Calculated properties

HSE06-D3(BJ)//r2SCAN+rVV10 predicts that the etch step (*O)SiF3 + HF(g) + H2O(g) → *OH + H2O(g) + SiF4(g) (HF breaking the last Si-O back bond, with H2O as the proton's relay; once the site has reacted with 2 HF) on a-SiO2 surface at a coverage of 4.1 F nm⁻² (at the Si atom initially coordinated to three F at 1.56, 1.57 and 1.57 Å and one O at 1.60 Å, breaking the 1.60 Å bond, 1.45 nm² supercell) (remark: one edge is a state of the slab's back; one patch of a glass that a learned potential made; one site of one small amorphous model; the surface is metastable, as it has a lower form) has a calculated E_gap (thin slab, incl. surface states, before reaction) of 7.71 eV, a slab valence band maximum (VBM) including surface states, relative to vacuum, before reaction of -9.67 eV, an energy of the lowest unoccupied state of the initial slab, referenced to vacuum of -1.96 eV, a calculated band gap Eg of the thin slab after reaction (surface states included, any gas-phase product removed) of 7.56 eV, a position of the slab's highest occupied electronic level after the step and loss of any gaseous product (vacuum level set to zero) of -9.72 eV and a lowest unoccupied eigenvalue of the reacted slab, referenced to the vacuum level, with no gas-phase products present of -2.16 eV.
HSE06-D3(BJ)//r2SCAN+rVV10 predicts that the etch step (*Si)2SiF2 + Br2(g) → (*Si)SiBrF2 + *SiBr (Br2 breaking the Si-Si back bond; once the site has reacted with 1 F2) on Si(100)-(2×1):F with one F per dimer atom (in-plane cell area of 1.18 nm²) (remark: its k-points omit Γ, so the gap may be too wide) has a calculated E_gap (thin slab, incl. surface states, before reaction) of 1.91 eV, a slab valence band maximum (VBM) including surface states, relative to vacuum, before reaction of -7.13 eV, an energy of the lowest unoccupied state of the initial slab, referenced to vacuum of -5.22 eV, a calculated thin-slab bandgap (transition state, surface states included) of 1.66 eV and a calculated thin-slab band gap including surface states with the products adsorbed of 2.03 eV.
HSE06-D3(BJ)//r2SCAN+rVV10 predicts that the etch step (*N)2(*NH)SiBr + H2O(g) → (*N)2(*NH)Si(OH) + HBr(g) (H2O replacing Br) on β-Si3N4(0001) slab capped with 6.0 NH2/nm² and 6.0 NH/nm² (in-plane cell area of 1.50 nm²) has a calculated E_gap (thin slab, incl. surface states, before reaction) of 4.42 eV, a slab valence band maximum (VBM) including surface states, relative to vacuum, before reaction of -5.16 eV, an energy of the lowest unoccupied state of the initial slab, referenced to vacuum of -0.74 eV, a calculated band gap Eg of the thin slab after reaction (surface states included, any gas-phase product removed) of 4.16 eV, a position of the slab's highest occupied electronic level after the step and loss of any gaseous product (vacuum level set to zero) of -4.83 eV and a lowest unoccupied eigenvalue of the reacted slab, referenced to the vacuum level, with no gas-phase products present of -0.67 eV.